{"compound": "gas-phase dissociation BMe2(StBu) → BMe2 + StBu", "method": "B2GP-PLYP-D3(BJ)//ωB97X-D3(BJ)", "remark": "not checked against measurements", "bond dissociation energy at 0 K [eV]": 4.45}
{"compound": "GaCl(OH) → GaCl + OH (gas phase)", "method": "ωB97M-V//ωB97X-D3(BJ)", "remark": "not checked against measurements", "bond dissociation energy at 0 K [eV]": 1.97}
{"compound": "the gas-phase dissociation AsH(iPr) → AsH + iPr", "method": "PBE0-D3(BJ)//ωB97X-D3(BJ)", "remark": "not checked against measurements", "bond dissociation energy at 0 K [eV]": 2.25}
{"compound": "AuS → Au + S (gas phase)", "method": "ωB97M-V//ωB97X-D3(BJ)", "remark": "not checked against measurements; includes a large, rough spin-orbit shift", "bond dissociation energy at 0 K [eV]": 2.65}
{"compound": "gas-phase dissociation Rh(OMe)2 → Rh(OMe) + OCH3", "method": "CCSD(T)//ωB97X-D3(BJ)", "remark": "not checked against measurements", "bond dissociation energy at 0 K [eV]": 3.30}
{"compound": "CI + Cl channel of gas-phase CClI dissociation", "method": "r²SCAN-D4//ωB97X-D3(BJ)", "remark": "not checked against measurements", "bond dissociation energy at 0 K [eV]": 3.44}
{"compound": "SiH(CF3) + H channel of gas-phase SiH2(CF3) dissociation", "method": "CCSD(T)//ωB97X-D3(BJ)", "remark": "not checked against measurements", "bond dissociation energy at 0 K [eV]": 2.81}
{"compound": "NiH + Br channel of gas-phase NiHBr dissociation", "method": "ωB97M-V//ωB97X-D3(BJ)", "remark": "not checked against measurements", "bond dissociation energy at 0 K [eV]": 2.75}
{"compound": "RuF + H channel of gas-phase RuHF dissociation", "method": "B2GP-PLYP-D3(BJ)//ωB97X-D3(BJ)", "remark": "not checked against measurements; a ground state's spin is unsure", "bond dissociation energy at 0 K [eV]": 2.63}
{"compound": "Si(CF3)F2 → SiF2 + CF3 (gas phase)", "method": "CCSD(T)//ωB97X-D3(BJ)", "remark": "not checked against measurements", "bond dissociation energy at 0 K [eV]": 1.40}
{"compound": "gas-phase dissociation ZnCl(NEt2) → ZnCl + NEt2", "method": "r²SCAN-D4//ωB97X-D3(BJ)", "remark": "not checked against measurements", "bond dissociation energy at 0 K [eV]": 2.79}
{"compound": "Mo(CO)2 + Cl channel of gas-phase MoCl(CO)2 dissociation", "method": "ωB97M-V//ωB97X-D3(BJ)", "remark": "not checked against measurements; a ground state's spin is unsure", "bond dissociation energy at 0 K [eV]": 4.46}